Calculated properties

| Crystal | Symmetry | Case | Functional | Remark | Result |
|---|---|---|---|---|---|
| Re | P63/mmc | O_i diffusion | r²SCAN | this method missed its lab check on diffusivities; reaching this path from the most stable site may cost more | activation barrier for 3D migration neglecting zero-point vibrational energy 1.53 eV; Em (3D diffusion, with ZPE) 1.48 eV |
| Ti2N | P42/mnm | S migration by the interstitial mechanism, at rest S takes a site of N and pushes that atom out | PBEsol on rescaled r2SCAN geometries | not checked against measurements; the lowest interstitial has a host atom off its site, which may take a high barrier to reach; in the undisturbed crystal it would dissolve less, bind to vacancies more strongly and perhaps move faster; reaching this path from the most stable site may cost more | activation barrier for 3D migration neglecting zero-point vibrational energy 2.86 eV; migration energy Em for three-dimensional diffusion including r2SCAN ZPE 2.85 eV |